wurtzite GaN (space group P6_3mc), point defect N_{Ga}, charge +1, spin 1/2, about C3v symmetry, nucleus: Ga with 4 N at 1.95 to 1.97 Å, 5.57 Å from the atom with the most spin; HSE06 (remark: the isotropic part lacks core polarization); Fermi contact term for ⁶⁹Ga: -3.18 MHz; dipolar hyperfine coupling T(⁶⁹Ga) (A∥ = A_iso + 2T): 0.19 MHz